transition-state theory on r²SCAN+rVV10 (no better than guessing on published processes) gives the initial uptake of HfCl4 after the inhibitor butylphosphonic acid (100 Pa; a full layer wherever it stays) on Cu(111) (bare) vs. AlN(0001) (top Al atoms: 75% NH2, 25% NH3) (p_precursor = 10 Pa) (remark: this method missed its lab check on sticking probabilities; first steps on ideal surfaces, not a film's selectivity; the limits are for a further step that takes 1 s or no time; this approach missed its lab check on selectivity; uptake on Cu(111) is rough) a lower limit of log10 of the uptake rate on Cu(111) over that on AlN (150 °C) of -15.8, a lower limit of log10 of the uptake rate on Cu(111) over that on AlN (250 °C) of -16.0, a lower limit of log10 of the uptake rate on Cu(111) over that on AlN (350 °C) of -15.9, a upper limit of log10 of the uptake rate on Cu(111) over that on AlN (150 °C) of -8.9, a upper limit of log10 of the uptake rate on Cu(111) over that on AlN (250 °C) of -7.9 and a upper limit of log10 of the uptake rate on Cu(111) over that on AlN (350 °C) of -7.0.